Calculated properties

Q: What does LDA give for a neutral P-on-S antisite in Cs2Al2P2S [C2/m] (35-atom cell, from the pure elements) (remark: doubtful: it includes the strain energy of another functional's geometry)?
A: The defect formation energy is 2.83 eV.